Computed values

At the ωB97X-D3(BJ) level, gaseous W(CO)3(PH3)⁻ (doublet, anion of: tricarbonyl(phosphine)tungsten) shows a largest C-W-P angle of 176 degrees.

According to ωB97X-D3(BJ), gaseous W(CO)4(PF3)⁺ (doublet, cation of: tetracarbonyl(trifluorophosphine)tungsten) has a largest C-W-P angle of 179 degrees.